DFT results

r²SCAN predicts that TiCaAs2 (space group R-3m) has a volume per atom of 21 Å³ per atom.
AMSET (on HSE06's bands) gives Ag2MgGeTe4 (space group I-4) (wavelength: 780, thickness: 2000, diameter: 20, bias: 3, gap: HSE06, bands: hse06) an electron drift mobility in the photodiode of 289.3 cm² V⁻¹ s⁻¹ and a hole mobility in the photodiode of 130.3 cm² V⁻¹ s⁻¹.
r²SCAN gives ordered SnTe0.5S0.5 (space group P2_1/m) a volume per atom of 29 Å³ per atom.
HSE06 predicts that Bi4ZnO9 (space group P2/c) has a κph(300 K) along a from HSE06 Boltzmann transport calculations of 1.56 W m⁻¹ K⁻¹, a lattice thermal conductivity along the b axis at 300 K from the Boltzmann transport equation with HSE06 of 1.29 W m⁻¹ K⁻¹, a κL along c at 300 K (HSE06, phonon BTE) of 1.76 W m⁻¹ K⁻¹, a phonon mean free path at 50% cumulative lattice thermal conductivity at 300 K (BTE, HSE06) of 9.3 nm, a direction-averaged LTC in the isotopically pure limit at 300 K (phonon BTE at the HSE06 level) of 1.53 W m⁻¹ K⁻¹ and a four-phonon scattering fraction for heat-carrying phonons at 300 K (BTE, HSE06) of 12.7 %.
r²SCAN, of the electrons alone, at long wavelengths gives ZrCa2O4 (space group Pbam) a birefringence Δn of 0.092 and an index of refraction (n) of 1.957.
Boltzmann equation in r²SCAN predicts that Rh2FeSe4 (space group C2/m) has a r2SCAN coherence fraction κC/(κP + κC) at 300 K of 5.52 % and an average frequency-normalised phonon broadening at 300 K at the r2SCAN level of 2.2 %.
r²SCAN predicts that Pd3C (space group R-3c) has a volume per atom of 13 Å³ per atom.
r²SCANh, of the electrons alone, at long wavelengths predicts that Sn2MgO5 (space group Cmcm) has a birefringence Δn of 0.034 and an index of refraction (n) of 1.833.